Computed values

- Mg6CrWN8 [Cm]: HSE06 ΔE_mix vs. C2/m Mg3CrN4 and C2/m Mg3WN4 10.65 meV/atom